{"formula": "CsNa2Sb", "sg": "R-3m, rhombohedral", "xc": "PET-OMat-S (machine-learned potential)", "bulk elastic modulus [GPa]": 10}
{"formula": "YFeIn", "sg": "C2/m", "xc": "PBEsol", "bulk elastic modulus [GPa]": 85}
{"formula": "IrCo2NiGa4", "sg": "R-3m", "xc": "MACE-MPA-0 (machine-learned potential)", "bulk elastic modulus [GPa]": 181}
{"formula": "GdIn4", "sg": "P21/m, monoclinic", "xc": "MACE-MPA-0 (machine-learned potential)", "bulk elastic modulus [GPa]": 44}